optB88-vdW predicts that ScLuGe2O7 (C2) (on the lattice of LaScGe2O7) has a theoretical smallest direct gap of 3.703 eV.
r2SCAN meta-GGA gives PbCs2Cl2At2 (I4/mmm) (at 6 GPa) (remark: without LO-TO splitting) a top optical phonon of 231 cm-1.
r²SCAN+D3(BJ) gives Na2K2GeO4 (C2/m) a volume of 14.2 Å³/atom.
r2SCAN meta-GGA gives PtV3N (Pm-3m) a density of states within about 0.2 eV of the Fermi level of 0.898 states/eV per atom.
DFT-LDA gives AgCu (Amm2) (remark: doubtful: it includes the strain energy of another functional's geometry) an energy of formation of 0.41 eV/atom.
HSE06 hybrid DFT gives ZrCaO3 (R-3) a mean electron mass of 1.90 m_e.
MACE-MPA-0 (machine-learned potential) gives Ga2AlLi3O6 (C2/m) a shear modulus (Hill average) of 87.62 GPa, a Young's modulus (Hill average) of 217.0 GPa, a Poisson's ratio (Hill average) of 0.238, a longitudinal speed of sound in a polycrystal of 7.582 km/s, a transverse speed of sound in a polycrystal of 4.443 km/s and an elastic Debye temperature of 709.6 K.
optB88-vdW gives Nb2C (P-3m1) a lowest optical phonon at the zone centre (negative if imaginary) of 145.4 cm⁻¹.
BLYP predicts that Ni2FeTe4 (C2/m) (+3% biaxial strain in the (001) plane) has a density of states within about 0.2 eV of the Fermi level of 0.879 states/eV per atom.
r2SCAN meta-GGA predicts that LiRbBr2 (Immm) (at 6 GPa) has a lowest optical phonon at the zone centre (negative if imaginary) of 55.70 cm⁻¹, a mean electronic relative permittivity of 2.919 and a long-wavelength refractive index (mean over directions) of 1.709.
RS-DDH predicts that CdAgKSe2 (P2/c) has a theoretical band gap of 2.85 eV.
DFT (PBEsol) gives RuIr2MnV2 (I4mm) a net moment of 0.63 μB/atom.